First-principles data

Sn on Ga's site near the interface of amorphous HfO2 on amorphous InGa3Zn2O8 (1.4 Å into the amorphous InGa3Zn2O8 from interface 1, at a site bonded to 5 O) was studied in HISS (remark: one site in one model; shallow levels aren't counted; includes a wider rearrangement of the stack; a lower state of another sort isn't counted), where its Fermi-level-independent charge state in the band gap of amorphous InGa3Zn2O8 equals 1 e.
Within TASK, germanium on the aluminum site near the interface of a-Al2O3 on a-InGa3Zn2O8 (0.1 Å from interface 1 in a-InGa3Zn2O8, coordinated by 5 O) (remark: one site in one model; shallow levels aren't counted) is found to have a Fermi-level-independent charge state in the band gap of amorphous InGa3Zn2O8 of 1 e.